Simulation summary

When Al₃N₂Sc₉ (P3̄m1) is calculated with HSE06 hybrid DFT, the density of states within about 0.4 eV of the Fermi energy is 0.659 states/eV per atom. When zirconium incorporated on the hafnium sublattice (15-fold site) in Hf₅Si₃ (P6₃/mcm) (Zr doping level: 10%) is calculated with LAK, the density of states within about 0.4 eV of the Fermi energy is 0.448 states/eV per atom.